| Crystal | Symmetry | System | Functional | Remark | Result | observed |
|---|---|---|---|---|---|---|
| Hf4SiGe3 | Pm | - | PBEsol | - | K0 145 GPa | - |
| YPt₃P | No. 99 | -1% (001) biaxial strain | r2SCAN | - | a-axis length 3.937 Å; unit cell dimension c 5.530 Å; D_calc 13.66 g/cm3; mean nearest-neighbor separation 2.425 Å; minimum distance from Pt to its nearest neighbors 2.239 Å; distance from Pt to its farthest first-shell neighbor 2.360 Å | - |
| L12 Pt3Ag | Pm-3m | -1% uniaxial strain along [110] | MN12-L | - | average electron speed at the Fermi level 4.476 10⁵ m/s | - |
| Mn₄Zn₃GaSi₄ | No. 38 | using the Mn₄Zn₃GaGe₄ cell parameters | LDA | - | calculated band gap 0.00 eV | - |
| Sr₂IrRuFe₂Pb₄ | No. 21 | - | LDA | doubtful: it includes the strain energy of another functional's geometry | ΔHf 0.16 eV atom⁻¹ | - |
| TiPdIrAu | No. 119 | - | SevenNet-0 (machine-learned potential) | - | stiffness matrix element C44 70.30 GPa; Poisson's ratio (Hill) 0.403; longitudinal acoustic velocity (polycrystalline average) 4.205 km s⁻¹; shear sound speed (polycrystalline) 1.692 km s⁻¹; Debye temperature (elastic) 228.5 K | - |
| Cd₆TeSe₅ | No. 157 | - | B1WC | doubtful: it includes the strain energy of another functional's geometry | CdSe–CdTe mixing energy (P63mc endmembers as reference) 5.144 meV/atom | - |
| Ba₂MgF₆ | No. 164 | - | mBEEF | - | electron effective mass m* 0.95 m₀ | - |
| silver aluminium selenide | No. 115 | +1.5% (001) biaxial strain | RS-DDH | - | calculated band gap 1.69 eV | unstrained AgAlSe2 (chalcopyrite, I-42d): band gap = 2.55 eV |
| WHfTiO₆ | No. 1 | - | r2SCANh | - | volume per atom 20.0 Å³/atom | - |
| MnCd₃O₄ | No. 47 | - | HSE06 | not the ground state | volume per atom 12.5 Å³/atom | - |
| FeNbF₆ | No. 225 | - | PET-OMat-S (machine-learned potential) | - | Hill shear modulus 22.84 GPa; isotropic Young's modulus in the Voigt–Reuss–Hill (VRH) scheme 61.98 GPa; stiffness matrix element C11 156.5 GPa; stiffness matrix element C12 30.07 GPa; stiffness matrix element C44 9.65 GPa; Poisson's ratio (Hill) 0.357 | - |
| TiPd₂ | No. 139 | +1% [100] uniaxial strain | PBEsol | - | frequency of the lowest Γ-point optical mode (negative values denote imaginary frequencies) 140.7 cm-1 | - |
| Ta₄ZnC₂S | No. 187 | - | SG4 | - | volume per atom 13.6 Å³/atom | - |
| HfSiGe₂O₈ | No. 47 | - | HSE06 | - | calculated band gap 3.38 eV | - |
| HfNi2Si2 | I4/mmm | - | SG4 | - | calculated band gap 0.00 eV | - |